Simulation summary

| compound | space group | system | method | remark | result |
|---|---|---|---|---|---|
| Na2PtI6 | R-3 | - | PET-MAD-S 1.6+D3(BJ) (machine-learned potential) | - | volume per atom 34 Å3/atom |
| TiSnSSe3 | P3m1 | - | rVV10 | - | lowest Γ-point phonon frequency excluding acoustic modes (imaginary reported as negative) 24.98 1/cm |
| BaZnTe2O7 | Ama2 | at 2.5 GPa | GGA-PBEsol | - | static k value 15 |
| NbWAlCu | Pmm2 | - | GGA-PBEsol | - | mean density of states in a window of roughly ±0.2 eV centred on EF 0.709 states/eV per atom; average Fermi velocity 2.998 10⁵ m/s; Drude ħω_p (rms average over x, y and z) 4.127 eV; orientationally averaged ρλ figure of merit 11.47 10⁻¹⁶ Ω m² |
| InRh3 | P6_3/mmc | - | GGA-PBEsol | - | phonon-induced electrical resistivity parallel to the basal plane at 300 K 17.33 micro-ohm cm; ρph(300 K) along c 17.54 micro-ohm cm; λ 0.226; 300 K electron mean free path 8.406 nm |
| AsTe2 | C2/m | +3% shear strain between [001] and [010] | r²SCAN | without LO-TO splitting | highest-frequency Γ mode without LO–TO splitting 204 1/cm |
| LiNaK2Te2 | P-4m2 | - | GGA-PBEsol | - | static k value 9 |
| MoW2Ta2N5 | P3m1 | - | GGA-PBEsol | - | K0 378 GPa |
| Al2CuPt3 | P3m1 | - | rMS-RPBEl | - | volume per atom 15 Å3/atom |
| PtRhIr2 | I-4m2 | - | GGA-PBEsol | - | Debye temperature from elastic constants 422.3 K |
| SnPt3Sr2 | R-3m | - | WC | - | mean density of states in a window of roughly ±0.2 eV centred on EF 0.489 states/eV per atom |
| Al2Ga2Te3SSe2 | P1 | - | MACE-MPA-0 (machine-learned potential) | - | transverse acoustic velocity vT in polycrystalline form 1.956 km s⁻¹; Debye temperature from elastic constants 210.0 K |